formula, space group, functional, B_0 [GPa]
Sn2Pb7Si, R3m, MACE-MPA-0 (machine-learned potential), 30
AgCuAl2S4, I-4, DFT (PBEsol), 83